Within rev-vdW-DF2, the reaction CH3CH2OH* → CH3CHOH* + H* on Rh(111) precovered with 9.9 F per nm² (1.01 nm² cell) (remark: this method missed its lab check on clean surfaces' barriers; any barrier to entering the layer is left out) is found to have a transition-state energy referenced to the vapor-phase reactant of -0.75 eV. Within r2SCAN+rVV10//rev-vdW-DF2, the reaction HI* → H* + I* on Mo(110) precovered with 1.8 CH2CHCHCH2 per nm² (1.12 nm² cell) (remark: the same calculation in rev-vdW-DF2 missed its lab check on clean surfaces' barriers; the layer has a lower arrangement that the search missed; any barrier to entering the layer is left out; the saddle is mainly another motion than the bond's breaking) is found to have a transition-state energy referenced to the vapor-phase reactant of -0.79 eV.